Computed values

1. GeZrO4 (R-3m): rSCAN electron effective mass m* 0.62 m0
2. TiGeSi2N4O2 (P1), -1% [010] uniaxial strain: DFT-PBE (remark: doubtful) electron effective mass m* 1.47 m0
3. ordered CuIn0.5Ga0.5O2 (P-3m1), under 9 GPa pressure: DFT-PBE electron effective mass m* 0.45 m0
4. SnSrO2 (P4mm): rev-vdW-DF2 electron effective mass m* 0.38 m0
5. BiCd2Ba2AsF2 (P4mm): DFT-PBE electron effective mass m* 0.20 m0
6. HfSn3O8 (C222), -2.25% biaxial strain in the (001) plane: DFT-r2SCAN electron effective mass m* 0.34 m0
7. Ba2TiSnO6 (Amm2): GLLB-SC electron effective mass m* 0.45 m0
8. Mo2SeTe3 (Imm2): rev-vdW-DF2 (remark: doubtful) electron effective mass m* 0.54 m0
9. ordered Zr0.5Ti0.5O2 (Pc), using the HfZrO4 cell parameters: SCAN (remark: doubtful) electron effective mass m* 2.30 m0
10. InSc2N3 (P-3m1), -1% [0001] uniaxial strain: DFT-PBEsol electron effective mass m* 0.50 m0
11. ScSbSeTe2 (Cm): rev-vdW-DF2 electron effective mass m* 0.55 m0
12. Ge2NBr (Pmn21), on the lattice of Ge2NCl: DFT-PBE electron effective mass m* 0.33 m0